Simulation summary

compound & symmetry & system & functional & remark & lattice contribution to the thermal conductivity parallel to a [W/m·K] & κ_lat (b axis) [W/m·K] & κph ∥ c [W/m·K] \\
\hline
indium monosulfide & #58 & 600 K & r2SCAN & - & 1.6 & 3.1 & 4.3 \\
Sc2SiS & #166 & 300 K & r2SCAN & metallic, and in good metals electrons carry most of the heat; the lattice part leaves out scattering by electrons, so may be too high & 15 & 15 & 16 \\